DFT results

trigonal YCdO2Cl (P3m1) by r²SCAN+U → mass density 5.26 g/cm³, energy above the convex hull of competing phases 91 meV per atom